[r2SCAN+rVV10] monolayer-H-terminated 4H-SiC(0001), one H per surface Si atom, after adsorbing 3.1 HCl per nm², removal of one surface atom as SiCl(g), periodic surface cell, 0.98 nm² in area (remark: not checked against measurements; a rebuilt layer, which a real surface needn't reach; an upper bound; on the hexagonally stacked one of this polytype's two terraces): removal energy at the easiest site found, with any ligands taken from the surface = 9.09 eV
[HSE06] ordered Sc₀.₁₂₅Al₀.₈₇₅N [Cm], substitutional Nb on the Sc site (Nb_Sc), alloy with ordered site occupancies: photoluminescence linewidth at 300 K for recombination of a valence-band hole with the defect in charge state +1 = 0.65 eV